First-principles data

Task: estimate the r2SCAN+U result for Li5Fe7O12 (space group C2).
Answer: formation enthalpy -1.85 eV per atom